DFT results

- dissociative attachment process e + SiH$_2$ClBr → H + SiHClBr⁻ in the gas phase: PBE0-D3(BJ)//ωB97X-D3(BJ) (remark: not checked against measurements) minimum energy thermochemically required for the reaction at 0 K 1.29 eV
- gas-phase reaction AlEtCl2 → AlEtCl + Cl: a collision-limit estimate on PBE0-D3(BJ) (remark: not checked against measurements) upper limit of log10 k∞ (k∞ in s⁻¹) at 200 °C -35.9, upper limit of log10 k∞ (k∞ in s⁻¹) at 300 °C -26.6, upper limit of log10 k∞ (k∞ in s⁻¹) at 400 °C -20.1
- gas-phase reaction GeMe2F2 → GeMeF2 + Me: ωB97M(2)//PBE0-D3(BJ) bond-breaking enthalpy at 298 K 350.6 kJ mol⁻¹
- amorphous SiO$_2$ surface with an OH density of 4.1 nm⁻², reaction O-H* + HfCp(NMe2)3 → O-Hf(C5H5)(NMe2)2* + HNMe2 (HfCp(NMe2)3 = (cyclopentadienyl)tris(dimethylamido)hafnium) at a full inhibitor layer of trimethoxy(phenyl)silane (bound by SiPh(OMe)3 + H* → SiC8H11O2* + CH4O; 2.1 per nm²), less one molecule per cell,, lateral cell area: 1.45 nm²: rev-vdW-DF2//r2SCAN+rVV10 (remark: not checked against measurements; one patch of a glass that a learned potential made; the reference layer relaxed to a lower form; the slab has a lower form) transition-state energy referenced to the reactants at infinite separation -0.65 eV, barrier height measured from the adsorbed state 0.35 eV, change in transition-state energy due to the inhibitor (inhibited − uninhibited, most favorable site on each) 0.81 eV, reaction energy with the products still adsorbed, referenced to the separated reactants -1.38 eV, overall reaction energy, separated reactants to separated products -1.26 eV
- Σ19 (331) twin boundary in B20 CoSi: RPBE (remark: not checked against measurements; the boundary was relaxed in a higher electronic state) W$_{sep}$ 2.88 J m-2
- 3C-silicon carbide (F$\bar{4}$3m, No. 216), La$_{C}$ center, Δμ$_i$ = 0 for all elements, relative to the elemental phases: HSE (remark: not converged with the cell's size; a hybrid suits this metal reservoir poorly; not checked against measurements) formation energy in the +1 charge state with the Fermi level at the valence band maximum 9.86 eV
- gaseous CoH(CO)3, name: tricarbonylhydridocobalt: binary-encounter-Bethe (BEB) theory on Hartree-Fock orbitals with an ωB97M-V threshold (remark: not checked against measurements; its ionization threshold is unsure; Hartree-Fock's electronic state may differ from DFT's) maximum total electron-impact ionization cross section 11.4 Å², electron impact energy at maximum σ$_{ion}$ 102 eV
- diamond cubic silicon, Pd$_{Si}$-H$_{i}$ pair, charge 0, spin 1/2, about C1 symmetry, nucleus: Si with 4 Si at 2.34 to 2.36 Å, 5.97 Å from the atom with the most spin: HSE (remark: the isotropic part lacks core polarization) ²⁹Si HFC A$_{xx}$ (principal value of smallest magnitude) -19.2 MHz, intermediate-magnitude principal value of the ²⁹Si hyperfine tensor -20.0 MHz, ²⁹Si HF tensor principal value A$_{ii}$ (largest in magnitude) -32.4 MHz
- gaseous Ru(CO)4(PH3), name: tetracarbonyl(phosphine)ruthenium: ωB97M-V//ωB97X-D3(BJ) (remark: the ion is at best metastable) C 2p character of the excess-electron orbital in the relaxed anion 42 %, O 2p character of the excess-electron orbital in the relaxed anion 22 %, Ru 4d character of the excess-electron orbital in the relaxed anion 16 %, C 2s character of the excess-electron orbital in the relaxed anion 8 %, contribution from outside the free atoms' occupied shells to the extra electron's orbital in the optimised anion 5 %, r$_{rms}$ of the extra electron's orbital in the relaxed anion 2.0 angstrom
- interstitial hydrogen in a monoclinic HfO$_2$(010) stack between TiN(001) electrodes, defect in the m-HfO$_2$ layer, 4.2 Å away from the electrode's terminating plane at interface 1, at a density of 9.4 × 10¹³ cm⁻²: LAK (remark: one site in one model; includes another atom's leaving its site) number of electrons the electrode gains from the defect, from Bader analysis -0.43, q$_B$(H), the net Bader charge -0.60 e
- clean W(110), reaction AlMe3 → AlMe2* + Me* (AlMe3 = trimethylaluminium) at a full inhibitor layer of bis(dimethylamino)dimethylsilane (bound by SiMe2(NMe2)2 → SiC4H12N* + C2H6N*; 1.3 per nm²), lateral cell area: 1.48 nm²: rev-vdW-DF2//r2SCAN+rVV10 (remark: not checked against measurements) reaction energy with the products still adsorbed, referenced to the separated reactants -0.44 eV
- H atom loss from gas-phase GaH$_2$(AsH$_3$)⁻ to give GaH(AsH$_3$)⁻: ωB97M-V//ωB97X-D3(BJ) (remark: not checked against measurements) dissociation energy at 0 K 2.75 eV
- AlN:Gd (16.7 cat%), layered hexagonal structure with the layers fixed flat, pinned to the wurtzite polymorph's (0001) surface mesh, biaxial in-plane strain of -2%, cation disorder from a single Al$_{40}$Gd$_8$N$_{48}$ SQS: r2SCAN+rVV10 effective coordination number of Al 3.4, mean bond length at Al sites 1.825 angstrom, effective coordination number of Gd 3.8, mean bond length at Gd sites 2.214 angstrom, effective coordination number of N 3.0, mean bond length at N sites 1.833 angstrom
- freestanding ($\bar{1}$11)-oriented monoclinic HfO$_2$ (P21/c) thin film with a thickness of 5 cation layers, 2 Cl in place of one O, substitution density 1 per 44 Å² on each surface: r2SCAN+rVV10 (remark: not checked against measurements; the k-mesh can miss a band edge) ionisation energy (mean of both faces) 7.56 eV, EA (average of both surfaces) 3.41 eV, theoretical energy gap (counting any surface states) 4.14 eV
- homogeneous gas-phase protolytic reaction between Ir(CH$_2$CHCH$_2$)(CO)$_3$ and HCOOH producing Ir(HCOO)(CO)$_3$ and CH$_3$CHCH$_2$: transition-state theory with Eckart tunneling on r2SCAN-D4//ωB97X-D3(BJ) (remark: the same calculation in ωB97M-V missed its lab check on rates) decadic logarithm of the reaction rate constant in cm³ per molecule per second at 100 °C in the high-pressure limit -24.5, decadic logarithm of the reaction rate constant in cm³ per molecule per second at 200 °C in the high-pressure limit -22.4, decadic logarithm of the reaction rate constant in cm³ per molecule per second at 300 °C in the high-pressure limit -21.0, decadic logarithm of the reaction rate constant in cm³ per molecule per second at 400 °C in the high-pressure limit -20.0
- amorphous TiO$_2$ surface with an OH density of 4.1 nm⁻², tetrakis(dimethylamido)titanium adsorbed, lateral cell area: 1.46 nm²: transition-state theory on rev-vdW-DF2//r2SCAN+rVV10 (remark: not checked against measurements; one patch of a glass that a learned potential made) Arrhenius activation energy E$_a$,des for desorption of the intact molecule, T = 250 °C 1.29 eV, log10 of the rate coefficient for molecular desorption in s⁻¹ at 150 °C 8.9, log10 of the rate coefficient for molecular desorption in s⁻¹ at 250 °C 11.9
- Li$_8$Pb$_3$ (R$\bar{3}$m, No. 166), relaxed using the r2SCAN functional: GGA-PBEsol v$_F$ (Fermi-surface average) 7.56 ×10⁵ m/s
- amorphous indium-zinc oxide (1:3 In:Zn), Zn atom (bonded to 4 O at 1.93 to 2.08 Å), melt-quench model no. 3, without defects: r²SCAN (remark: such values missed their lab check; a learned potential made the glass) ⁶⁷Zn quadrupole coupling constant (C_Q) 17.5 MHz, quadrupolar asymmetry 0.72
- In-site-doped In$_2$O$_3$ (Ia-3) with [Si]/([Si] + [In]) = 3.12% (9.5×10²⁰ cm⁻³), periodically repeated neutral dopants, site with 6 O neighbors and point symmetry -3, r2SCAN lattice constants of the pristine host, no SOC: HSE06 on r2SCAN geometries (remark: this method missed its lab check; another form is close in energy, and other methods may prefer it) theoretical shift in bandgap energy from the undoped to the doped crystal (host-like band edges) -0.184 eV
- the gas-phase dissociative ionization e⁻ + Pt(CO) → Pt⁺ + CO + 2 e⁻: B2GP-PLYP-D3(BJ)//ωB97X-D3(BJ) (remark: not checked against measurements; includes a large, rough spin-orbit shift) minimum energy thermochemically required for the reaction at 0 K 11.97 eV
- (Al2Ga)≡N• dangling bond near the SiO$_2$/polar Al$_{0.25}$Ga$_{0.75}$N interfaces, interface 2 (SiO$_2$ on N-polar Al$_{0.25}$Ga$_{0.75}$N(000$\bar{1}$)), 1.0 Å into the Al$_{0.25}$Ga$_{0.75}$N: r²SCAN (remark: one site in one model; shallow levels aren't counted) q(E$_F$ = E$_{VBM}$), Al$_{0.25}$Ga$_{0.75}$N 0.00 e, stable defect charge state at E$_F$ = E$_C$ of Al$_{0.25}$Ga$_{0.75}$N -1 e
- heavily doped SiGe (F-43m) with 1.56% substitution of Si by Bi ([Bi] = 3.7×10²⁰ cm⁻³), ordered alloy, periodic dopants in charge state q = 0, undoped lattice parameters from r2SCAN: r²SCAN (remark: not checked against measurements) spin-orbit-induced change in the band-filling energy E$_F$ − E$_c$ of the undoped host at equivalent rigid-band electron doping 0.000 eV
- adsorbed palladium cluster of 3 atoms on clean TiN(100), before reaction with the surface: r2SCAN+rVV10 (remark: this method missed its lab check) energy of the heaped or upright form less the flat-lying form 0.30 eV
- tungsten carbide (WC) (P$\bar{6}$m2, No. 187), Co$_{W}$ center: RPBE on r2SCAN geometries (remark: not checked against measurements) dissolution energy of Co with elemental bulk Co and W as reference states 2.61 eV
- V_Si defect near SiO$_2$-covered Si(001) (model 3), 2.0 Å on the Si side of interface 2, site bonded to 4 Si atoms: HSE (remark: one site in one model; one charge is only metastable; the defect moves or rebonds away from this site; includes a wider rearrangement of the stack; not converged with the cell's size; this method missed its lab check) (+1/0) charge transition level above the Si VBM -1.45 eV, trap depth below the Si conduction band, +1/0 transition 2.57 eV, Fermi level above the amorphous SiO$_2$ VBM at which charge states +1 and 0 have equal formation energy 2.70 eV, thermodynamic transition level (+1/0), energy below the conduction band minimum of amorphous SiO$_2$ 4.77 eV, (0/-1) charge transition level above the Si VBM 1.51 eV, trap depth below the Si conduction band, 0/-1 transition -0.39 eV
- gas-phase reaction Sn(OMe)4 → SnH(OMe)3 + HCHO: r2SCAN-D4//PBE0-D3(BJ) (remark: not checked against measurements) ΔH$_{rxn}$ at 298 K 110.1 kJ mol⁻¹
- amorphous SiO$_2$ film with Ru(0001) top and bottom electrodes and 1.1 × 10¹⁴ cm⁻² of extra oxygen, Si atom (bonded to 3 O at 1.62 to 1.67 Å and 1 Si at 2.49 Å; 1.3 Å from the defect's centre; 2.9 Å into the amorphous SiO2 from the electrode's outer plane) at an O vacancy (3.8 Å into the amorphous SiO2 from the electrode's outer plane) in a stack: r2SCAN ΔSCF (remark: atoms' shifts narrowly missed their lab check; one small model of the interface; the oxide's binding energies are probably too high) silicon 2p photoelectron binding energy E$_b$ below the Fermi level, calibrated to one experimental reference line 101.52 eV
- gaseous GeMe2Cl2, name: dichlorodimethylgermane: ωB97X-D3(BJ) zero-point vibrational energy 2.095 eV
- hydrogenated amorphous SiCN with 39 atomic percent hydrogen (simulated as Si$_{36}$N$_{22}$C$_{28}$H$_{54}$), reaction Si-C + H2S → Si-SH + H-C of one molecule with one Si-C bond, at one 1.89 Å bond picked for a low transition state and for a low product, with the attacked Si bonded to 1 H, 1 N and 2 C, and the leaving C to 1 H and 3 Si at angles of 90°, 110° and 146° to the bond: rev-vdW-DF2 on r2SCAN+rVV10 geometries (remark: barely checked against measurements; the glass is a bond-switching model; probably about 0.2 eV too low, to judge by coupled cluster on molecules) reaction barrier measured from the free molecule and the empty glass 1.11 eV, activation energy relative to the molecule's lowest-energy state next to the bond 1.58 eV
- clean Mo(110), C atom (in C4F4; bonded to F and 2 C, and to Mo of the surface) of reacted hexafluorobutadiene (split into C4F4 (on Mo) and 2 × F (on Mo)), at a coverage of 0.89/nm²: r2SCAN on r2SCAN+rVV10 geometries (remark: other products may be lower) ground-state Bader charge of C 0.41 e, C Bader charge (core-hole state, incl. hole charge) -0.58 e, screening electrons gained by the adsorbate with the core hole (Bader count, which overstates charge transfer) 0.90
- gaseous As2, name: diarsenic: ωB97M-V//ωB97X-D3(BJ) As 4p character of the orbital vacated on vertical ionization 97 %, root-mean-square (RMS) radius of the orbital from which the electron is removed in vertical ionization 1.6 angstrom
- ligand-exchange pathway from IrF$_6$ + TiCl$_4$ to IrClF$_5$ + TiCl$_3$F in the gas phase: ωB97M-V//ωB97X-D3(BJ) (remark: not checked against measurements; strong spin-orbit coupling is left out) 298 K activation enthalpy along the spin-quartet route from the free reactants 66.7 kJ mol⁻¹